## amorphous In-Ga oxide (In:Ga = 1:2), H atom (neighbours Ga at 1.55 Å (which has 3 O); nearest O at 2.48 and 2.65 Å) at an O vacancy holding two H (charge 0; as two H on metals; the missing O was bonded to 2 Ga; nearest metals Ga at 1.7 Å, Ga at 1.9 Å, Ga at 2.6 Å, In at 3.4 Å and In at 3.5 Å)
LAK on r2SCAN geometries results
remark: such values missed their lab check, which had only other elements; a learned potential made the glass; includes a lasting rearrangement of the glass
²H C_Q: 0.085 MHz
η_Q: 0.10

## non-crystalline In–Ga–Zn oxide with [In]:[Ga]:[Zn] = 2:1:3, H atom (neighbours Zn at 1.65 Å (which has 3 O), Zn at 1.73 Å (4 O); nearest O at 2.20 and 2.61 Å) at interstitial H (charge -1; as H on metal; nearest metals Zn at 1.6 Å, Zn at 1.7 Å, Ga at 2.5 Å, Zn at 2.5 Å and Ga at 3.0 Å)
HSE06 on r2SCAN geometries results
remark: such values missed their lab check, which had only other elements; a learned potential made the glass; usually not the lowest form at this charge
²H C_Q: 0.043 MHz
η_Q: 0.83

## amorphous Ga-Zn-O with Ga:Zn = 5:1, H atom (neighbours Ga at 1.70 Å (which has 4 O), Zn at 1.72 Å (4 O); nearest O at 2.45 and 2.52 Å) at an O vacancy with one H 2.4 Å away (charge -1; as H on metal; the missing O was bonded to 3 Ga; the metals nearest to the vacant site are Ga at 1.5 Å, Ga at 1.7 Å, Ga at 2.1 Å, Ga at 3.1 Å and Zn at 3.4 Å)
LAK on r2SCAN geometries results
remark: such values missed their lab check, which had only other elements; a learned potential made the glass; metals trap two of the electrons; the sign means little, as η is near 1
²H C_Q: 0.045 MHz
η_Q: 0.89

## non-crystalline In–Ga–Zn oxide with [In]:[Ga]:[Zn] = 1:3:6, H atom (of a hydroxyl; nearest O at 0.984 and 1.87 Å; its O has Ga at 1.92 Å (which has 3 O), Zn at 2.09 Å (4 O), Zn at 2.11 Å (4 O)) at an O vacancy holding two H (charge +2; as one H on metal and a hydroxyl; the missing O was bonded to 1 Ga and 3 Zn; nearest metals Ga at 1.6 Å, Zn at 2.1 Å, Zn at 2.1 Å, Zn at 2.6 Å and In at 3.4 Å)
HSE06 on r2SCAN geometries results
remark: such values missed their lab check, which had only other elements; a learned potential made the glass
²H C_Q: 0.243 MHz
η_Q: 0.05

## amorphous In-Ga-Zn oxide (In:Ga:Zn = 2:3:1), H atom (neighbours Ga at 1.58 Å (which has 4 O), In at 2.26 Å (4 O); nearest O at 2.52 and 2.57 Å) at an O vacancy holding two H (charge +2; as one H on metal and a hydroxyl; the missing O was bonded to 2 In and 2 Ga; nearest metals Ga at 1.9 Å, Ga at 2.4 Å, In at 2.5 Å, In at 3.0 Å and In at 3.4 Å)
r²SCAN results
remark: such values missed their lab check, which had only other elements; a learned potential made the glass
²H C_Q: 0.073 MHz
η_Q: 0.11

## amorphous In-Zn oxide (In:Zn = 5:1), H atom (neighbours In at 1.83 Å (which has 4 O), Zn at 2.16 Å (4 O); nearest O at 2.63 and 2.78 Å) at an O vacancy holding two H (charge 0; as two H on metals; the missing O was bonded to 3 In; nearest metals In at 2.0 Å, In at 2.1 Å, In at 2.2 Å, In at 3.3 Å and Zn at 3.3 Å)
r²SCAN results
remark: such values missed their lab check, which had only other elements; a learned potential made the glass
²H C_Q: 0.045 MHz
η_Q: 0.17

## non-crystalline In–Ga–Zn oxide with [In]:[Ga]:[Zn] = 1:4:1, H atom (neighbours Ga at 1.63 Å (which has 5 O), Ga at 1.65 Å (5 O); nearest O at 2.34 and 2.41 Å) at interstitial H (charge -1; as H on metal; nearest metals Ga at 1.6 Å, Ga at 1.6 Å, Ga at 2.5 Å, Ga at 3.1 Å and Ga at 3.3 Å)
HSE06 on r2SCAN geometries results
remark: such values missed their lab check, which had only other elements; a learned potential made the glass; usually not the lowest form at this charge; includes a lasting rearrangement of the glass
²H C_Q: 0.119 MHz
η_Q: 0.11

## amorphous In-Ga-Zn oxide (In:Ga:Zn = 4:1:1), H atom (of a hydroxyl; nearest O at 0.988 and 1.83 Å; its O has In at 2.16 Å (which has 6 O), In at 2.23 Å (5 O), In at 2.51 Å (6 O)) at interstitial H (charge +1; as a hydroxyl; nearest metals Ga at 2.6 Å, In at 2.6 Å, In at 2.8 Å, In at 3.0 Å and In at 3.3 Å)
r²SCAN results
remark: such values missed their lab check, which had only other elements; a learned potential made the glass; the structure isn't a minimum in HSE06; includes a lasting rearrangement of the glass
²H C_Q: 0.226 MHz
η_Q: 0.07

## low-density a-InGaZnO4 model with ρ = 5.53 g·cm⁻³, H atom (neighbours Zn at 1.72 Å (which has 3 O), In at 1.96 Å (4 O); nearest O at 2.44 and 2.46 Å) at an O vacancy with one H 2.2 Å away (charge -1; as H on metal; the missing O was bonded to 2 In and 1 Ga; the metals nearest to the vacant site are In at 1.4 Å, In at 1.9 Å, Ga at 2.9 Å, Zn at 3.0 Å and Ga at 3.1 Å)
LAK on r2SCAN geometries results
remark: such values missed their lab check, which had only other elements; a learned potential made the glass; it may ionize in a larger cell; metals trap two of the electrons, and in HSE06 such forms are almost never as stable as charge +1
²H C_Q: -0.037 MHz
η_Q: 0.69

## amorphous In-Ga-O with In:Ga = 1:5, H atom (of a hydroxyl; nearest O at 0.969 and 2.23 Å; its O has Ga at 1.95 Å (which has 5 O), In at 2.20 Å (6 O)) at interstitial H (charge -1; as a hydroxyl; nearest metals Ga at 2.5 Å, In at 2.7 Å, Ga at 2.7 Å, Ga at 2.9 Å and Ga at 2.9 Å)
LAK on r2SCAN geometries results
remark: such values missed their lab check, which had only other elements; a learned potential made the glass; metals trap two of the electrons, and in HSE06 such forms are almost never as stable as charge +1
²H C_Q: 0.280 MHz
η_Q: 0.08

## non-crystalline In–Ga–Zn oxide with [In]:[Ga]:[Zn] = 3:2:1, H atom (of a hydroxyl; nearest O at 1.001 and 1.53 Å; its O has In at 2.14 Å (which has 5 O), In at 2.20 Å (6 O)) at interstitial H (charge -1; as a hydroxyl; nearest metals Ga at 2.3 Å, In at 2.3 Å, In at 2.6 Å, In at 2.9 Å and Ga at 2.9 Å)
LAK on r2SCAN geometries results
remark: such values missed their lab check, which had only other elements; a learned potential made the glass; it may ionize in a larger cell; metals trap two of the electrons, and in HSE06 such forms are almost never as stable as charge +1
²H C_Q: 0.179 MHz
η_Q: 0.21

## amorphous Ga-Zn oxide (Ga:Zn = 1:2), H atom (neighbours Ga at 1.63 Å (which has 4 O), Zn at 1.77 Å (3 O); nearest O at 2.75 and 2.84 Å; H at 2.15 Å) at an O vacancy holding two H (charge 0; as two H on metals; the missing O was bonded to 2 Ga and 1 Zn; nearest metals Zn at 1.7 Å, Ga at 2.3 Å, Ga at 2.3 Å, Zn at 3.4 Å and Ga at 3.4 Å)
HSE06 on r2SCAN geometries results
remark: such values missed their lab check, which had only other elements; a learned potential made the glass
²H C_Q: 0.087 MHz
η_Q: 0.14